Crystal; Symmetry; Theory; Result
CaZr4Zn5; P4/mmm; PBEsol; "elastic constant C33 127.9 GPa; elastic constant C44 58.70 GPa; Poisson's ratio (Hill average) 0.303; longitudinal speed of sound in a polycrystal 4.785 km/s; transverse speed of sound in a polycrystal 2.543 km/s; elastic Debye temperature 318.5 K"
Sr3Au2Sn; P4/mmm; PBEsol; "elastic constant C33 63.86 GPa; elastic constant C44 24.58 GPa; Poisson's ratio (Hill average) 0.276; longitudinal speed of sound in a polycrystal 3.079 km/s; transverse speed of sound in a polycrystal 1.712 km/s; elastic Debye temperature 186.7 K"
YNi2In; P63/mmc; PBEsol; "elastic constant C33 130.8 GPa; elastic constant C44 45.25 GPa; Poisson's ratio (Hill average) 0.335; longitudinal speed of sound in a polycrystal 4.539 km/s; transverse speed of sound in a polycrystal 2.262 km/s; elastic Debye temperature 293.1 K"
Y3Ag2Al7; R-3m; HSE06; "elastic constant C33 179.5 GPa; elastic constant C44 59.24 GPa; Poisson's ratio (Hill average) 0.217"
Au2SiTe4; I-42m; PBEsol; "elastic constant C33 62.73 GPa; elastic constant C44 16.36 GPa; Poisson's ratio (Hill average) 0.379; longitudinal speed of sound in a polycrystal 2.557 km/s; transverse speed of sound in a polycrystal 1.128 km/s; elastic Debye temperature 123.8 K"
LaAuAs; P63/mmc; PBEsol; "elastic constant C33 105.6 GPa; elastic constant C44 44.60 GPa; Poisson's ratio (Hill average) 0.304; longitudinal speed of sound in a polycrystal 3.888 km/s; transverse speed of sound in a polycrystal 2.063 km/s; elastic Debye temperature 241.1 K"
ZrW4Mo5; P4/mmm; PBEsol; "elastic constant C33 434.8 GPa; elastic constant C44 102.7 GPa; Poisson's ratio (Hill average) 0.304; longitudinal speed of sound in a polycrystal 5.555 km/s; transverse speed of sound in a polycrystal 2.950 km/s; elastic Debye temperature 389.8 K"
Sc4HfAl2; R-3m; PBEsol; "elastic constant C33 126.7 GPa; elastic constant C44 45.27 GPa; Poisson's ratio (Hill average) 0.281; longitudinal speed of sound in a polycrystal 5.082 km/s; transverse speed of sound in a polycrystal 2.805 km/s; elastic Debye temperature 338.2 K"
MgSc3In2; P-3m1; PBEsol; "elastic constant C33 160.2 GPa; elastic constant C44 27.84 GPa; Poisson's ratio (Hill average) 0.307; longitudinal speed of sound in a polycrystal 4.683 km/s; transverse speed of sound in a polycrystal 2.470 km/s; elastic Debye temperature 295.0 K"
MgLaGa2Al; I-4m2; PBEsol; "elastic constant C33 111.2 GPa; elastic constant C44 45.16 GPa; Poisson's ratio (Hill average) 0.241; longitudinal speed of sound in a polycrystal 4.928 km/s; transverse speed of sound in a polycrystal 2.880 km/s; elastic Debye temperature 345.3 K"
ordered Rb0.5K2.5P; P3m1; PBEsol; "elastic constant C33 33.13 GPa; elastic constant C44 5.43 GPa; Poisson's ratio (Hill average) 0.307; longitudinal speed of sound in a polycrystal 3.428 km/s; transverse speed of sound in a polycrystal 1.810 km/s; elastic Debye temperature 184.2 K"
W6Ni7; R-3m; PBEsol; "elastic constant C33 527.6 GPa; elastic constant C44 109.3 GPa; Poisson's ratio (Hill average) 0.328; longitudinal speed of sound in a polycrystal 5.420 km/s; transverse speed of sound in a polycrystal 2.743 km/s; elastic Debye temperature 393.7 K"